## CaAu2GaGe (#129), (100) surface plane, 6.4 Å thick
DFT-HSE06 results
density of states within about 0.2 eV of the Fermi energy: 0.493 states/eV per atom